Mg₂Sb₂O₇ (space group C2/m)
functional: HSE
ΔEf: -1.8 eV per atom

ZrNb2WP4 (space group Pmm2), on the lattice of TaNb2WP4
functional: HSE
theoretical electronic band gap: 0.0 eV